Calculated properties

Within transition-state theory on HSE06-D3(BJ)//r2SCAN+rVV10, the reaction Si2H6(g) → SiH3* + SiH3* (dissociative adsorption) at the two atoms of one dimer (bare Ge and bare Ge) on strained Si0.5Ge0.5(001)-(2×1):H, lattice-matched in plane to Si (−2.0%), with the reaction site excluded from the H coverage (surface supercell of 2.36 nm²) (remark: r2SCAN+rVV10 missed its lab check on barriers; one random arrangement of the alloy) is found to have a log₁₀ of the first-order rate constant for reaction from the adsorbed state, in s⁻¹, at 800 °C of 9.8 and a log₁₀ of the first-order rate constant for reaction from the adsorbed state, in s⁻¹, at 1000 °C of 10.1.

The reaction GeH4(g) → GeH3* + H* (dissociative adsorption) at the two atoms of one dimer (bare Si and bare Si) on otherwise Br-covered Si(001) with a (2×1) reconstruction (surface supercell of 2.36 nm²) was studied in transition-state theory on HSE06-D3(BJ)//r2SCAN+rVV10 with a CCSD(T) cluster correction (remark: r2SCAN+rVV10 missed its lab check on barriers), where its log₁₀ of the first-order rate constant for reaction from the adsorbed state, in s⁻¹, at 800 °C equals 10.8 and its log₁₀ of the first-order rate constant for reaction from the adsorbed state, in s⁻¹, at 1000 °C equals 11.1.

Within transition-state theory on ωB97M-V//r2SCAN+rVV10 with a CCSD(T) cluster correction, the reaction O-GaEt2* → O-GaHEt* + CH2=CH2 (β-hydride elimination; following O-H* + GaEt3 → O-GaEt2* + C2H6; the grafted Ga is bonded to one O and one OH of the surface) on α-cristobalite SiO2(101) with 4.9 single silanols per nm² (1.63 nm² cell) (remark: not checked against measurements) is found to have a log10(k/s⁻¹) at 100 °C of -14.9, a log10(k/s⁻¹) at 200 °C of -9.0, a log10(k/s⁻¹) at 300 °C of -5.1 and a log10(k/s⁻¹) at 400 °C of -2.3.